At the r2SCAN with semicore states level, an O atom (bonded to 1 In and 2 Zn at 1.88 to 2.07 Å) in amorphous InGaZnO4 (defect-free, quenched sample 5) (remark: such values missed their lab check; a learned potential made the glass) shows a quadrupole coupling C_Q of ¹⁷O of 2.76 MHz.
At the HSE06 on r2SCAN geometries level, an O atom (bonded to 1 In and 3 Zn; to 1 In and 2 Zn without the defect; 3.13 Å from the defect) at an O vacancy holding one H (charge -1; as H on metal; the missing O was bonded to 4 Zn; nearest metals Zn at 1.3 Å, Zn at 1.7 Å, Zn at 1.7 Å, Zn at 2.8 Å and In at 3.3 Å) in amorphous InZnO_x (In/Zn = 1/3) (remark: such values missed their lab check; a learned potential made the glass; it may ionize in a larger cell; metals trap two of the electrons, and in HSE06 such forms are almost never as stable as charge +1; includes a lasting rearrangement of the glass) shows a quadrupole coupling C_Q of ¹⁷O of 2.26 MHz.
At the HSE06 on r2SCAN geometries level, an O atom (bonded to 3 In at 2.05 to 2.09 Å) in amorphous In-Ga-Zn-O (In:Ga:Zn = 2:1:1) (quenched structure 3, no defects) (remark: such values missed their lab check; a learned potential made the glass) shows a quadrupole coupling C_Q of ¹⁷O of 5.02 MHz.